MnCrSnCl6 in Cc by r2SCAN+U+rVV10 -> per-atom electron population of the occupied Mn(3d) states 5.2, occupied Mn 3d band centre relative to the VBM -4.12 eV, per-atom electron population of the occupied Cr(3d) states 4.6, occupied Cr 3d band centre relative to the VBM -1.92 eV, per-atom electron population of the occupied Sn(5s) states 1.9, occupied Sn 5s band centre relative to the VBM -5.54 eV